compound & symmetry & case & theory & result \\
\hline
YBrClI & P-1, #2 & +1% uniaxial strain along [010] & r2SCAN+D3(BJ) & longest distance from Cl to its first shell of neighbours 3.456 Å; mean transverse strain -0.461 % \\
C$_{14}$H$_{30}$Cl$_{2}$N$_{4}$O$_{8}$ & P1, #1 & at 3 GPa & rVV10 & longest distance from Cl to its first shell of neighbours 1.497 Å; change in volume -10.50 % \\
C8H12Cl4N4O2V2 & P-1 & at 1 GPa & r2SCAN+D3(BJ) & longest distance from Cl to its first shell of neighbours 2.398 Å; change in volume -7.598 % \\
C$_{18}$H$_{16}$Cl$_{2}$N$_{4}$Pd & P-1, #2 & at 1.5 GPa & HSE06+D3 & longest distance from Cl to its first shell of neighbours 2.290 Å; change in volume -8.966 % \\